DFT results

Compound  Space group  Case  Functional  Remark  Result
rutile titania  P42/mnm  Ga-Mg pair (GaTi–MgTi)  HSE06  sensitive to the host's soft mode; the host may rearrange around Ga_Ti–Mg_Ti(+2)  binding energy (positive if bound) for Fermi level at the host's own trapped hole's level 0.19 eV
wurtzite aluminium nitride  P63mc  C-Zr pair (CN–ZrAl)  PBE0  C_N–Zr_Al(+4) may not be converged  (4+/3+) transition level above the valence band 0.39 eV